Simulation summary

At the DFT (r2SCAN) level, Zr2Al [P63/mmc] (cell parameters taken from Ti2Al) (remark: without LO-TO splitting) shows a highest zone-center phonon frequency of 407 cm-1.
At the DFT (r2SCAN) level, Al7P3As2Sb2 [R3m] (remark: without LO-TO splitting) shows a highest zone-center phonon frequency of 459 cm-1.
According to SevenNet-0+D3(BJ) (machine-learned potential), TeP2O6F2 [P-3] (remark: without LO-TO splitting) has a highest zone-center phonon frequency of 954 cm-1.
At the rVV10 level, TlCl2Br [Cm] (at 1.5 GPa) (remark: without LO-TO splitting) shows a highest zone-center phonon frequency of 230 cm-1.